Computed values

Compound	Symmetry	Case	Method	Remark	Effective mass of electrons [m_e]	lab value
Sn$_{5}$ZnO$_{6}$	P4mm	-	rev-vdW-DF2	-	0.41	-
rock-salt SrSe	Fm$\bar{3}$m	-	GLLB-SC	-	0.42	-
rhombohedral MoS$_{2}$	-	biaxially strained by +1% in the (0001) plane	GGA-PBEsol	doubtful	0.66	MoS2 (P63/mmc): electron mass = 0.85 m_e (approximate, electron-doped surface layer, density of order 1e13 cm-2, ARPES)
HfSn2S3Se3	Cm	-	optB88-vdW	-	0.75	-
SnSi11	C2	-	GGA-PBE	doubtful	0.28	-
Pb2HfZrO6	R3m	+2.4% biaxial strain in the (11-20) plane, other dimensions held	vdW-DF-cx	-	0.40	-
AlInSc$_{3}$N$_{5}$	Cm	biaxially strained by +2.4% in the (100) plane	r²SCAN	-	0.50	-
Zn$_{2}$Ca$_{3}$SrN$_{4}$	Amm2	biaxially strained by -0.75% in the (001) plane	r²SCAN	-	1.25	-